First-principles data

CaNF in C2/m, no. 12 by r²SCAN => heat of formation -2.44 eV per atom
YbFeSiO5 in P-1, no. 2 by r²SCAN => heat of formation -2.75 eV per atom
V2NiCu in P2_1/m, no. 11 by r²SCAN => heat of formation -0.10 eV per atom
FeCo3BeB in C2 by r²SCAN => heat of formation -0.19 eV per atom
Sr2LaCoO5 in P2_1/m, no. 11 by r²SCAN+U => heat of formation -2.67 eV per atom
Sc2Fe3Si3 in C2/m, no. 12, non-spin-polarized by r²SCAN => heat of formation -0.41 eV per atom
NaAgF4 in Pnna, no. 52 by r²SCAN => heat of formation -1.79 eV per atom
AlF in P4/nmm, no. 129 by r²SCAN => heat of formation -1.77 eV per atom
CsKCoH3 in Cmcm, no. 63 by r²SCAN => heat of formation -0.02 eV per atom
Cs2KCoH6 in Fm-3m, no. 225 by r²SCAN => heat of formation -0.27 eV per atom
Mg3Ru2In5 in C2/m, no. 12, non-spin-polarized by r²SCAN => heat of formation -0.13 eV per atom
Zr2Mo2Si in P2_1/m, no. 11 by r²SCAN => heat of formation -0.44 eV per atom
Ba2C3 in C2/m, no. 12 by r²SCAN => heat of formation -0.14 eV per atom
Ga5AlAs6 in P6_3cm, no. 185 by r²SCAN => heat of formation -0.48 eV per atom
Au4MoTe4 in P3 by r²SCAN+rVV10 => heat of formation -0.04 eV per atom
ZnRuF7 in C222_1, no. 20 by r²SCAN+rVV10 => heat of formation -2.18 eV per atom
MnCo2Ru2B in P6_3/mmc, no. 194 by r²SCAN => heat of formation 0.11 eV per atom
CoTi2WN5 in Cm, no. 8 by r²SCAN => heat of formation -0.96 eV per atom
CrB2 in R-3m, no. 166 by r²SCAN => heat of formation -0.33 eV per atom [experimental value: CrB2 (C32, hexagonal, P6/mmm): formation enthalpy -0.448 eV/atom]
Fe4AlGeO8 in P21 by r²SCAN => heat of formation -1.86 eV per atom
CaC2As2 in Pmmm by r²SCAN => heat of formation 0.19 eV per atom
Th3SeS2 in P-6m2, no. 187 by r²SCAN => heat of formation -1.76 eV per atom
V3AlC2 in P63/mmc by r²SCAN => heat of formation -0.61 eV per atom
BaMg2Te3 in Cmcm, no. 63 by r²SCAN => heat of formation -1.35 eV per atom
Ba2Si(BF4)2F6 in C2/m, no. 12 by r²SCAN => heat of formation -3.64 eV per atom
Cs3Li2InSn3 in Pnma, no. 62 by r²SCAN => heat of formation -0.33 eV per atom
TaRh6Sb in Pmmn, no. 59 by r²SCAN => heat of formation -0.43 eV per atom
Mg2O in Fm-3m, no. 225 by r²SCAN => heat of formation -0.76 eV per atom
RhInSb2 in Immm, no. 71 by r²SCAN+rVV10 => heat of formation -0.31 eV per atom
Co2Fe6VO8(PO4)3 in C2 by r²SCAN+U => heat of formation -2.00 eV per atom
TiCu4As2P2 in R-3m, no. 166 by r²SCAN+rVV10 => heat of formation -0.30 eV per atom
ScPd4Ga3 in R3, no. 146 by r²SCAN => heat of formation -0.78 eV per atom